First-principles data

When AgVS3 (silver vanadium sulfide) (space group R3c, no. 161) is calculated with MACE-MPA-0 (machine-learned potential), the ΔHf is -0.4 eV atom⁻¹. When Y3Co2Si2 (yttrium cobalt silicide) (space group Pbcm, no. 57) is calculated with PBE, the ΔHf is -0.7 eV atom⁻¹.